orthorhombic La$_{2}$OsCuSi$_{4}$ (space group Amm2) / DFT-PBEsol / V/N 18 Å³ per atom